r2SCAN+rVV10 run on wurtzite GaN carrying Be on the cation sublattice at 2.08% site occupancy and O on the anion sublattice at 2.08% site occupancy, stress-free, Ga47BeN47O SQS supercell, one configuration finished: mean Z* of Ga normal to the c axis = 2.63 e, mean Z*_∥(Ga), parallel to c = 2.76 e, mean Z* of Be normal to the c axis = 1.80 e, mean Z*_∥(Be), parallel to c = 2.03 e, mean Z* of N normal to the c axis = -2.62 e, mean Z*_∥(N), parallel to c = -2.75 e
r2SCAN+rVV10 run on wurtzite GaN with 12.5% Ca and 12.5% Ti on the cation sublattice, stress-free, Ga36Ca6Ti6N48 SQS supercell, one configuration finished: mean Z* of Ga normal to the c axis = 2.73 e, mean Z*_∥(Ga), parallel to c = 2.83 e, mean Z* of Ti normal to the c axis = 3.46 e, mean Z*_∥(Ti), parallel to c = 3.74 e, mean Z* of Ca normal to the c axis = 2.19 e, mean Z*_∥(Ca), parallel to c = 2.32 e
r2SCAN+rVV10 run on gadolinium-doped wurtzite GaN (41.7% of cation sites), stress-free, Ga28Gd20N48 SQS supercell, one configuration finished: mean Z* of Ga normal to the c axis = 2.76 e, mean Z*_∥(Ga), parallel to c = 2.82 e, mean Z* of Gd normal to the c axis = 3.18 e, mean Z*_∥(Gd), parallel to c = 3.41 e, mean Z* of N normal to the c axis = -2.94 e, mean Z*_∥(N), parallel to c = -3.07 e
r2SCAN+rVV10 run on lutetium-doped wurtzite GaN (16.7% of cation sites), (0001) film, in-plane biaxial strain +3%, a single quasi-random Ga40Lu8N48 configuration finished: mean Z* of Ga normal to the c axis = 2.72 e, mean Z*_∥(Ga), parallel to c = 2.80 e, mean Z* of Lu normal to the c axis = 2.80 e, mean Z*_∥(Lu), parallel to c = 3.40 e, mean Z* of N normal to the c axis = -2.73 e, mean Z*_∥(N), parallel to c = -2.90 e